{"compound": "c-boron nitride", "system": "Cu interstitial (Cu(i))", "method": "DD-RSH-CAM", "Cu–N nearest-neighbour bond length for charge +2 [Å]": 1.71, "Cu–N nearest-neighbour bond length for charge +1 [Å]": 1.76, "Cu–B nearest-neighbour bond length for charge -1 [Å]": 1.71}